TASK gives a W vacancy near the interface of amorphous HfO2 on monolayer WSe2 (3.2 Å deep in single-layer WSe2 (interface 1), Se-coordinated site, CN = 6) (remark: one site in one model; shallow levels aren't counted; the carrier is trapped on other atoms nearby; the defect moves or rebonds away from this site; a broken-symmetry spin state) a stable charge state with the Fermi level at the VBM of monolayer WSe2 of 2 e and a stable charge state with the Fermi level at the conduction band minimum of monolayer WSe2 of -4 e.